crystal & symmetry & system & theory & remark & shortest Y–O bond length, q = +1 [Å] & displacement of Y from the lattice site in charge state +1 [Å] \\
\hline
rhombohedral LaAlO3 & R-3c & Y on La's site & r2SCAN & this charge state isn't settled & 2.38 & 0.16 \\